Computed values

compound; symmetry; case; theory; remark; result
PbLi₂GeSe₄; No. 121; (100) surface plane, film thickness 6.8 Å; WC; -; E_vac − E_CBM 4.09 eV
ZnCu₂AuY₄; No. 166; (101̄0) surface plane, film thickness 5.7 Å; r2SCAN+SOC; doubtful: it includes the strain energy of another functional's geometry; surface energy γ 1.21 J m-2